DFT results

Q: What does r2SCAN give for La3YTa2Nb2O16 in C2, #5?
A: The average distance from La to its 8 nearest neighbors is 2.492 Å and the average distance from Y to its 8 nearest neighbors is 2.406 Å.

Q: What does PBEsol give for La2TaAsO8 in Cm?
A: The average distance from La to its 8 nearest neighbors is 2.545 Å.